Simulation summary

Q: What does ωB97X-D3(BJ) give for the homogeneous gas reaction MoOCl₄ + GeH₂ → MoO(GeH₂Cl)Cl₃ (bond insertion)?
A: The Mo–Cl bond distance (reacting bond, first reactant) is 2.27 Å, the Mayer's bond order for the reacting molybdenum-chlorine bond in the first-listed reactant is 1.09 and the Mo Hirshfeld charge (first reactant) is 0.82 e.

Task: estimate the rev-vdW-DF2 with HSE06 band edges result for scandium substituting for barium in rhombohedral BaTiO₃ (R3m, No. 160) (using elemental reference phases for the atomic chemical potentials) (remark: not checked against measurements).
Answer: energy of defect formation with the Fermi level at the gap centre -0.18 eV and defect charge state q (EF at midgap) 1 e

Q: What does ωB97X-D3(BJ) give for the transition state of the gas-phase protolysis Si(CH3)3(N(CH3)2) + HBr → SiBr(CH3)3 + HN(CH3)2 (step 2 of 2 on the singlet surface)?
A: The Si-N bond length (bond that breaks during the reaction) is 2.08 Å, the bond order (Mayer) of the Si–N bond broken on going from reactants to products is 0.60, the H-Br bond length (bond that breaks during the reaction) is 2.31 Å, the bond order (Mayer) of the H–Br bond broken on going from reactants to products is 0.09, the d(Si–Br) for the bond formed by the reaction is 2.56 Å and the Mayer bond order (MBO) of the Si–Br bond created during the reaction is 0.68.

Task: estimate the HSE06 on r2SCAN+rVV10 geometries result for a bilayer of GaSe-type GaInS2 (S-In-Ga-S from the bottom) on HfSe2 in AbC AbbA stacking (site letters run upward, cations lowercase and anions uppercase, layers constrained to equal in-plane lattice constants) (remark: not checked against measurements).
Answer: zone-center VBM energy with the top-side vacuum level set to zero -5.656 eV, layer 1 contribution to the VBM (layers counted from the bottom) 100 %, layer 2 contribution to the VBM (layers counted from the bottom) 0.00 %, M-point conduction-band minimum (CBM) measured from the upper-surface vacuum level -4.456 eV, contribution of layer 1 from the bottom to the conduction band minimum 99 % and contribution of layer 2 from the bottom to the conduction band minimum 1 %

Task: estimate the G0W0@ωB97X-D3(BJ)//ωB97X-D3(BJ) result for gaseous MoOF2 (name: difluorooxomolybdenum) (remark: not checked against measurements).
Answer: negative of the energy of occupied level 7 relative to vacuum, counted from the highest, degenerate levels grouped 15.0 eV, negative of the energy of occupied level 8 relative to vacuum, counted from the highest, degenerate levels grouped 15.2 eV, negative of the energy of occupied level 9 relative to vacuum, counted from the highest, degenerate levels grouped 15.8 eV, negative of the energy of occupied level 10 relative to vacuum, counted from the highest, degenerate levels grouped 16.1 eV, negative of the energy of occupied level 11 relative to vacuum, counted from the highest, degenerate levels grouped 16.4 eV and negative of the energy of occupied level 12 relative to vacuum, counted from the highest, degenerate levels grouped 16.7 eV

Task: estimate the DFT-HSE06 result for a missing oxygen atom with 2 added hydrogen atoms near the Si(001)/Si₄O₅N₂ interface (in the silicon, 0.6 Å away from interface 2) (remark: one site in one model; a nearby site is lower; a lower state of another sort isn't counted; not checked against measurements).
Answer: energy of passivation with H₂ molecules as the source or sink of atoms (EF midway between the Si VBM and CBM, negative if exothermic) 0.12 eV

Q: What does HSE06 on r2SCAN geometries give for an O atom (bonded to 1 Ga and 2 Zn; 3.61 Å from the defect) at interstitial H (charge -1; as a hydroxyl; nearest metals Zn at 2.4 Å, Zn at 2.5 Å, Ga at 2.6 Å, Ga at 2.7 Å and Zn at 2.7 Å) in amorphous ternary oxide containing gallium and zinc in a mole ratio of 1 to 1 (remark: such values missed their lab check; a learned potential made the glass; metals trap two of the electrons; includes a lasting rearrangement of the glass)?
A: The C_Q (e²qQ/h) of ¹⁷O is 5.53 MHz.

Task: estimate the LAK with a full core hole on r2SCAN geometries result for an O atom (neighbours Zn at 1.92 Å (which has 4 O), Zn at 2.13 Å (5 O), In at 2.19 Å (6 O), In at 2.24 Å (5 O)) in amorphous ternary oxide containing indium and zinc in a mole ratio of 1 to 2 (quenched structure 4, no defects, broadening of 1 eV, energy axis shifted so the ZnO peak matches experiment) (remark: such values missed their lab check; a learned potential made the glass).
Answer: O K-edge absorption onset at a cross section of 0.25 Mb 531.68 eV, O K-edge absorption centroid position in the 528–548 eV window 538.41 eV, position of the 1st of 4 absorption peaks at the O K edge 534.4 eV, O K-edge XAS peak position (peak 2 of 4) 538.7 eV, O K-edge XANES peak position (peak 3 of 4) 541.1 eV and O K-edge XAS peak position (4th of 4 peaks) 547.3 eV